Within r²SCAN, F off-centre on a vacant Co site in Co (space group Fm-3m) (108-site supercell) (remark: not checked against measurements; r2SCAN overstates cobalt's moment) is found to have a stabilization energy relative to the F interstitial (bulk reservoir for any replaced atom) of 0.38 eV.